Calculated properties

With G0W0@ωB97X-D3(BJ)//ωB97X-D3(BJ), we obtain for gaseous GeEt (name: ethylgermanium) (remark: not checked against measurements) a binding energy of occupied level 7 counted down from the HOMO, degenerate levels counted once of 14.2 eV, a binding energy of occupied level 8 counted down from the HOMO, degenerate levels counted once of 15.3 eV, a binding energy of occupied level 9 counted down from the HOMO, degenerate levels counted once of 15.4 eV, a binding energy of occupied level 10 counted down from the HOMO, degenerate levels counted once of 15.9 eV, a binding energy of occupied level 11 counted down from the HOMO, degenerate levels counted once of 20.4 eV and a binding energy of occupied level 12 counted down from the HOMO, degenerate levels counted once of 24.1 eV.
With G0W0@ωB97X-D3(BJ)//ωB97X-D3(BJ), we obtain for gaseous Au(OH) (name: hydroxogold) (remark: not checked against measurements) a binding energy of occupied level 7 counted down from the HOMO, degenerate levels counted once of 15.7 eV and a binding energy of occupied level 8 counted down from the HOMO, degenerate levels counted once of 29.4 eV.
Calculations on gaseous PCl2(SMe) (name: dichloro(methanethiolato)phosphine) with G0W0@ωB97X-D3(BJ)//ωB97X-D3(BJ) yield a binding energy of occupied level 7 counted down from the HOMO, degenerate levels counted once of 14.7 eV, a binding energy of occupied level 8 counted down from the HOMO, degenerate levels counted once of 15.7 eV and a binding energy of occupied level 9 counted down from the HOMO, degenerate levels counted once of 18.6 eV.
Calculations on gaseous SiFClI (name: chlorofluoroiodosilyl radical) with G0W0@ωB97X-D3(BJ)//ωB97X-D3(BJ) (remark: not checked against measurements) yield a binding energy of occupied level 7 counted down from the HOMO, degenerate levels counted once of 13.4 eV, a binding energy of occupied level 8 counted down from the HOMO, degenerate levels counted once of 15.5 eV, a binding energy of occupied level 9 counted down from the HOMO, degenerate levels counted once of 15.9 eV, a binding energy of occupied level 10 counted down from the HOMO, degenerate levels counted once of 16.5 eV, a binding energy of occupied level 11 counted down from the HOMO, degenerate levels counted once of 16.6 eV and a binding energy of occupied level 12 counted down from the HOMO, degenerate levels counted once of 18.9 eV.
With G0W0@ωB97X-D3(BJ)//ωB97X-D3(BJ), we obtain for gaseous ScF2 (name: scandium difluoride) (remark: not checked against measurements) a binding energy of occupied level 7 counted down from the HOMO, degenerate levels counted once of 40.1 eV and a binding energy of occupied level 9 counted down from the HOMO, degenerate levels counted once of 40.6 eV.
With G0W0@ωB97X-D3(BJ)//ωB97X-D3(BJ), we obtain for gaseous ScBr2(NH2) (name: amidodibromoscandium) (remark: not checked against measurements) a binding energy of occupied level 7 counted down from the HOMO, degenerate levels counted once of 16.7 eV, a binding energy of occupied level 8 counted down from the HOMO, degenerate levels counted once of 23.1 eV and a binding energy of occupied level 9 counted down from the HOMO, degenerate levels counted once of 26.3 eV.
Calculations on gaseous ZrH(vinyl)3 (name: hydridotrivinylzirconium) with G0W0@ωB97X-D3(BJ)//ωB97X-D3(BJ) (remark: not checked against measurements) yield a binding energy of occupied level 7 counted down from the HOMO, degenerate levels counted once of 14.3 eV, a binding energy of occupied level 8 counted down from the HOMO, degenerate levels counted once of 15.9 eV, a binding energy of occupied level 9 counted down from the HOMO, degenerate levels counted once of 18.8 eV, a binding energy of occupied level 10 counted down from the HOMO, degenerate levels counted once of 24.1 eV and a binding energy of occupied level 11 counted down from the HOMO, degenerate levels counted once of 36.2 eV.
Calculations on gaseous EtC≡CEt (name: 3-hexyne) with G0W0@ωB97X-D3(BJ)//ωB97X-D3(BJ) yield a binding energy of occupied level 7 counted down from the HOMO, degenerate levels counted once of 16.5 eV.
Calculations on gaseous PMe2(NHtBu) (name: (tert-butylamino)dimethylphosphine) with G0W0@ωB97X-D3(BJ)//ωB97X-D3(BJ) yield a binding energy of occupied level 7 counted down from the HOMO, degenerate levels counted once of 13.8 eV, a binding energy of occupied level 8 counted down from the HOMO, degenerate levels counted once of 14.2 eV, a binding energy of occupied level 9 counted down from the HOMO, degenerate levels counted once of 14.7 eV, a binding energy of occupied level 10 counted down from the HOMO, degenerate levels counted once of 15.3 eV, a binding energy of occupied level 11 counted down from the HOMO, degenerate levels counted once of 16.1 eV and a binding energy of occupied level 12 counted down from the HOMO, degenerate levels counted once of 17.8 eV.
Calculations on gaseous Se(SiMe3) (name: (trimethylsilyl)selenium) with G0W0@ωB97X-D3(BJ)//ωB97X-D3(BJ) (remark: not checked against measurements) yield a binding energy of occupied level 7 counted down from the HOMO, degenerate levels counted once of 11.6 eV, a binding energy of occupied level 8 counted down from the HOMO, degenerate levels counted once of 13.8 eV, a binding energy of occupied level 9 counted down from the HOMO, degenerate levels counted once of 14.1 eV, a binding energy of occupied level 10 counted down from the HOMO, degenerate levels counted once of 14.7 eV, a binding energy of occupied level 11 counted down from the HOMO, degenerate levels counted once of 15.7 eV and a binding energy of occupied level 12 counted down from the HOMO, degenerate levels counted once of 20.3 eV.
With G0W0@ωB97X-D3(BJ)//ωB97X-D3(BJ), we obtain for gaseous Se(OH)(OtBu) (name: (tert-butoxo)(hydroxo)selenium) a binding energy of occupied level 7 counted down from the HOMO, degenerate levels counted once of 13.3 eV, a binding energy of occupied level 8 counted down from the HOMO, degenerate levels counted once of 13.6 eV, a binding energy of occupied level 9 counted down from the HOMO, degenerate levels counted once of 14.3 eV, a binding energy of occupied level 10 counted down from the HOMO, degenerate levels counted once of 14.5 eV, a binding energy of occupied level 11 counted down from the HOMO, degenerate levels counted once of 15.6 eV and a binding energy of occupied level 12 counted down from the HOMO, degenerate levels counted once of 15.7 eV.
Calculations on gaseous Ti(NEtMe)4 (name: tetrakis(ethylmethylamido)titanium) with G0W0@ωB97X-D3(BJ)//ωB97X-D3(BJ) (remark: not checked against measurements) yield a binding energy of occupied level 7 counted down from the HOMO, degenerate levels counted once of 12.8 eV, a binding energy of occupied level 8 counted down from the HOMO, degenerate levels counted once of 13.6 eV, a binding energy of occupied level 9 counted down from the HOMO, degenerate levels counted once of 13.6 eV, a binding energy of occupied level 10 counted down from the HOMO, degenerate levels counted once of 14.5 eV, a binding energy of occupied level 11 counted down from the HOMO, degenerate levels counted once of 15.3 eV and a binding energy of occupied level 12 counted down from the HOMO, degenerate levels counted once of 15.7 eV.